First-principles data

- an In vacancy with added H near the interface of amorphous HfO2 on amorphous In2O3, 3.0 Å into the amorphous In2O3 from interface 1: TASK (remark: one site in one model; a metastable level in HSE06; the glass itself may hold the carrier; includes a wider rearrangement of the stack; its depth differs with its charge; the same calculation in HSE06 missed its lab check) transition level above valence band of amorphous In2O3 (+2/+1) 0.99 eV